DFT results

Q: What does r2SCAN give for V3Ta2HfC3 (#156)?
A: The V/N is 13 A^3/atom.

Task: estimate the PET-OMAD-S+D3(BJ) (machine-learned potential) result for In3AlGa2P5Bi (#8).
Answer: V/N 24 A^3/atom

Q: What does r²SCAN+D3(BJ) give for NbMoVS6 (#8) (-1% isotropic strain within the (001) plane)?
A: The cell length a is 16.55 Å, the lattice parameter b is 3.192 Å, the length of lattice vector c is 6.298 Å, the mass density is 4.515 g/cm³, the avg. NN distance rNN is 2.366 Å and the smallest first-neighbour distance of niobium is 2.428 Å.

Q: What does TM give for In5Ti3 (#47)?
A: The average DOS within approximately ±0.2 eV of the Fermi level is 0.599 states/eV per atom.